Li2Ni3F8 [Pmna]
functional: r2SCAN+U
volumetric mass density: 3.95 g/cc
decomposition energy ΔE_d (compound minus competing phases): 92 meV/atom

KYbO2 [I-42d]
functional: r²SCAN
ΔE_f: -2.57 eV/atom

AgAl5S8 [F-43m]
functional: HSE
computed E_g (direct): 2.41 eV

CaFe2O4 [Cc]
functional: GGA-PBE
atomic volume: 15.3 Å³ per atom

Hf2SnO2S4 [P-3m1]
functional: r2SCAN+rVV10
volumetric mass density: 6.23 g/cc
decomposition energy ΔE_d (compound minus competing phases): 51 meV/atom
cohesive energy (E_coh): 5.90 eV/atom

UTi2N2 [P-3m1]
functional: r²SCAN
volumetric mass density: 9.13 g/cc
decomposition energy ΔE_d (compound minus competing phases): 178 meV/atom
cohesive energy (E_coh): 6.27 eV/atom
DOS(E_F): 0.60 per eV per atom

BaMnAs [P4/nmm]
functional: r²SCAN
site magnetic moment (max.): 3.90 Bohr magnetons
magnetization: 0.00 T
magnitude of the spin polarization at the Fermi level: 0.0 %
energy of the lowest non-ferromagnetic order relative to the ferromagnetic state: -213 meV per magnetic atom

TlPO2F2 [P-1]
functional: HSE
computed E_g (direct): 5.51 eV